Computed values

## Co3NiSi8 in Pm-3m
r²SCAN results
avg. Bader charge (Co): -1.13 e
avg. Bader charge (Ni): -1.12 e
avg. Bader charge (Si): 0.56 e